DFT results

Q: What does r2SCAN+U+rVV10 shifted to the HSE06 gap give for CoMnO4 (cobalt manganese oxide) (No. 10)?
A: The refractive index extrapolated to infinite wavelength is 2.65, the clamped-ion dielectric permittivity ε(∞) is 7.01, the RI at 589 nm is 2.89, the long-wavelength birefringence is 0.581, the birefringence (λ = 589 nm) is 0.690 and the direct absorption onset at α = 1 μm⁻¹ is 2.71 eV.

Q: What does r2SCAN+rVV10 shifted to the HSE06 gap give for RaHfS3 (radium hafnium sulfide) (No. 221)?
A: The refractive index extrapolated to infinite wavelength is 2.73, the clamped-ion dielectric permittivity ε(∞) is 7.48, the RI at 589 nm is 3.26, the direct absorption onset at α = 1 μm⁻¹ is 1.89 eV, the calculated absorption onset relative to the band gap is 0.36 eV and the direct absorption onset at α = 10 μm⁻¹ is 2.35 eV.